Calculations on Hf-site W neighboring the H interstitial in m-hafnium dioxide (in its lowest form at each charge) with hybrid DFT (HSE06) (remark: the supercell may bias an open shell's anisotropy; not checked against measurements) yield a CTL (+1/0) referenced to the valence band edge, cell volume changed hydrostatically by -1.5% of 3.445 eV, a CTL (+1/0) referenced to the valence band edge, cell volume changed hydrostatically by +1.5% of 3.507 eV, an ε(+1/0) − E_VBM at -2% biaxial (001) strain of 3.593 eV, an ε(+1/0) − E_VBM at +2% biaxial (001) strain of 3.408 eV, a Fermi level above EV at which the stable charge state changes between +1 and 0, at -1% strain under uniaxial stress along [100] of 3.471 eV and a Fermi level above EV at which the stable charge state changes between +1 and 0, at +1% strain under uniaxial stress along [100] of 3.461 eV.
Calculations on N-site C neighboring the O interstitial in beta-trisilicon tetranitride (#176) (in its lowest form at each charge) with hybrid DFT (HSE06) (remark: the supercell may bias an open shell's anisotropy; its two charges lie on unlike sites or axes; not checked against measurements) yield a CTL (+1/0) referenced to the valence band edge, cell volume changed hydrostatically by -1.5% of 1.066 eV, an ε(+1/0) − E_VBM at -2% biaxial (001) strain of 0.583 eV, a (+1/0) charge transition level above the VBM at -1% strain under uniaxial stress along [100], most favorable defect orientation of 1.152 eV and a (+1/0) charge transition level above the VBM at +1% strain under uniaxial stress along [100], most favorable defect orientation of 1.360 eV.
Calculations on a carbon divacancy in 4H-carborundum (#186) (in its lowest form at each charge) with hybrid DFT (HSE06) (remark: its two charges lie on unlike sites or axes; not checked against measurements) yield a CTL (+1/0) referenced to the valence band edge, cell volume changed hydrostatically by -1.5% of 1.752 eV, a CTL (+1/0) referenced to the valence band edge, cell volume changed hydrostatically by +1.5% of 1.728 eV, an ε(+1/0) − E_VBM at -2% biaxial (001) strain of 2.035 eV, an ε(+1/0) − E_VBM at +2% biaxial (001) strain of 1.278 eV, a (+1/0) charge transition level above the VBM at -1% strain under uniaxial stress along [100], most favorable defect orientation of 1.668 eV and a (+1/0) charge transition level above the VBM at +1% strain under uniaxial stress along [100], most favorable defect orientation of 1.625 eV.
With hybrid DFT (HSE06), we obtain for N-site Sb in aluminium nitride (in its lowest form at each charge) (remark: not checked against measurements) a CTL (+2/+1) referenced to the valence band edge, cell volume changed hydrostatically by -1.5% of 1.402 eV, a CTL (+2/+1) referenced to the valence band edge, cell volume changed hydrostatically by +1.5% of 1.354 eV, an ε(+2/+1) − E_VBM at +2% biaxial (001) strain of 1.076 eV, a (+2/+1) charge transition level above the VBM at -1% strain under uniaxial stress along [100], most favorable defect orientation of 1.489 eV and a (+2/+1) charge transition level above the VBM at +1% strain under uniaxial stress along [100], most favorable defect orientation of 1.359 eV.